Within r2SCAN+rVV10, an InF$_3$(0001) (R$\bar{3}$c)/MoTe$_2$(0001) (P6$_3$/mmc) stack is found to have a work of separation of 0.0730 J/m², a shortest distance across of 2.86 Å and an interface dipole of 1.39 eV.

Within r2SCAN+rVV10, a Nb(110) (Im$\bar{3}$m)/Ni$_3$C(11$\bar{2}$3) (R$\bar{3}$c) stack, coincidence cell 3 is found to have a work of separation of 5.05 J/m², a shortest distance across of 2.09 Å and a contact potential of -0.594 eV.

Pnma NiSi(001) on R-3c Al2O3(01-12) was studied in r2SCAN+rVV10 with HSE06 band edges (remark: this method failed a lab check: a barrier's change between two metals on one substrate), where its electron barrier equals 3.81 eV and its hole barrier equals 4.39 eV.

InP(110) (F$\bar{4}$3m) covered by GeO$_2$(110) (P4$_2$/mnm) was studied in r2SCAN+rVV10 with HSE06 band edges, where its valence offset (film less substrate) equals -1.98 eV and its conduction offset (film less substrate) equals 0.389 eV.

Within DFT (r2SCAN), Nb$_3$Ti on an amorphous ZrO$_2$ substrate (remark: a learned potential made the glass) is found to have a work function of the parted electrode of 3.80 eV and a unrelaxed work of separation of 3.60 J/m².

Within r2SCAN with HSE06 band edges, Hf$_3$V on an amorphous HfO$_2$ substrate (remark: a learned potential made the glass; doubtful) is found to have a hole barrier of 4.34 eV.

P63/mmc Ti2GaN(0001) on Pnma GdScO3(100) was studied in r2SCAN+rVV10, where its shortest distance across equals 1.97 Å and its interface dipole equals 2.72 eV.

Ge/In0.5Ga0.5P on GaAs(110) was studied in HSE06 with spin–orbit coupling (remark: this method failed a lab check: barrier for electrons), where its electron barrier from the first layer into the second equals 0.234 eV.

a ZnIn$_2$Te$_4$(100) (I$\bar{4}$)/MgF$_2$(110) (P4$_2$/mnm) stack was studied in r2SCAN+rVV10, where its work of separation equals 0.134 J/m², its shortest distance across equals 2.91 Å and its interface dipole equals -0.137 eV.

Ta on Ge(111) was studied in r2SCAN with HSE06 band edges, where its electron barrier equals 0.450 eV and its hole barrier equals 0.202 eV. In experiments on Ta on Ge, the Schottky barrier for electrons is 0.552 eV (n-type, sputtered, no nitrogen).

Within r2SCAN+rVV10, Fm-3m Au(111) on I4/mmm TiAl3(101) is found to have a work of separation of 3.17 J/m², a shortest distance across of 2.45 Å and a contact potential of 0.807 eV.

Within r2SCAN+rVV10, Pm-3m RbCaF3(110) on Pm-3m KHgF3(110) is found to have a work of separation of 1.01 J/m², a shortest distance across of 2.23 Å and an interface dipole of -0.173 eV.

Within r2SCAN+rVV10, the (100) surface plane of orthorhombic Cu$_2$GeTe$_3$ (copper germanium telluride) (Imm2) is found to have a surface energy of 0.50 J/m².

Within r2SCAN+rVV10, Pcca BiGaO3(001) on F-43m GaAs(110) is found to have a work of separation of 1.03 J/m², a shortest distance across of 1.91 Å and an interface dipole of -0.312 eV.

In0.1875Al0.5625Ga0.25Sb/Al0.9375Ga0.0625As0.0625Sb0.9375 on GaAs0.0625Sb0.9375(001) was studied in HSE06 with spin–orbit coupling, where its electron barrier from the first layer into the second equals -0.000106 eV, its hole barrier from the first layer into the second equals 0.265 eV, its theoretical first layer's gap equals 1.16 eV and its theoretical second layer's gap equals 1.43 eV.

Within r2SCAN+rVV10, an Au(111) (Fm$\bar{3}$m)/CdSe(111)A (F$\bar{4}$3m) stack, coincidence cell 4 is found to have a shortest distance across of 2.49 Å and an interface dipole of -0.0172 eV.